Calculated properties

We ran r2SCAN on a Ga atom (bonded to 4 O; 3.35 Å from the defect) at an O vacancy (charge +2; the missing O was bonded to 2 In, 1 Ga and 1 Zn; nearest metals In at 2.3 Å, Zn at 2.5 Å, In at 3.0 Å, Ga at 3.3 Å and Ga at 3.4 Å) in a-InGaZnO4 obtained at a quenching rate of 270 K ps⁻¹ (remark: not checked against measurements; a learned potential made the glass; includes a lasting rearrangement of the glass; without the cell's charged background, about 0.2 eV higher per unit of positive charge; with the core hole its sign may differ) and found that its initial-state Ga 1s core-level binding energy shift relative to the Ga average in the defect-free film is 0.13 eV and its defect-induced initial-state shift in the Ga 1s binding energy of the same atom is 0.04 eV.